1. Rb3GdF6 (P21/c, #14), U: 5, valence: 3: r2SCAN+U, with Gd³⁺ and U = 5 eV position of the highest filled 4f level by r2SCAN+U -2.7 eV, position of the lowest empty 4f level by r2SCAN+U 9.3 eV
2. CaThN2 (I41/amd, #141): HSE06+D3 formation energy -1.62 eV per atom
3. Co2B2O5 (P-1): r2SCAN+U density 4.16 g/cm³, energy above competing phases 24 meV/atom
4. Li4NF (I41/a): HSE06 calculated band gap 3.50 eV
5. Cu2CoAlS4 (P-4m2): r2SCAN density 3.96 g/cm³, energy above competing phases 36 meV/atom, cohesive energy 4.17 eV/atom, states at Fermi level 0.50 per eV per atom
6. LaMnGa3 (I4mm, #107): r2SCAN density 6.59 g/cm³, energy above competing phases 98 meV/atom, cohesive energy 3.62 eV/atom, states at Fermi level 0.41 per eV per atom
7. KNaAg3F5 (I4mm, #107): r2SCAN+U net magnetic moment 0.00 μB per atom
8. Hf2ZrO6 (P-62m, #189): r2SCAN formation energy -3.63 eV per atom
9. ordered Zr0.5Ti0.5Co2 (R-3m, #166): PBE volume 12.9 Å³ per atom
10. K2Ti5O8N2 (C2/m, #12): r2SCAN+rVV10 formation energy -2.79 eV per atom
11. TlSe-type thallium indium disulfide (I4/mcm, #140): r2SCAN bulk modulus 28 GPa, shear modulus 13 GPa, Young's modulus 34 GPa
12. MgPoF6 (R-3, #148): r2SCAN net magnetic moment 0.00 μB per atom
13. CaBe(CO3)2 (I-42d, #122): r2SCAN bulk modulus 96 GPa
14. YbLuGa4Al2 (P4/mmm, #123): r2SCAN net magnetic moment 0.00 μB per atom
15. CaAu5 (F-43m): r2SCAN density 14.38 g/cm³, cohesive energy 3.64 eV/atom, states at Fermi level 0.25 per eV per atom
16. CsTl4Cl5 (R-3m): r2SCAN volume 34.7 Å³ per atom